Calculated properties

Formula, Symmetry, Theory, Remark, Excess enthalpy over a mechanical mixture of Ibam Na2ZnS2 and Ibam Na2CdS2 [meV/atom]
Na4ZnCdS4, No. 23, DFT (LDA), doubtful: it includes the strain energy of another functional's geometry, 7.167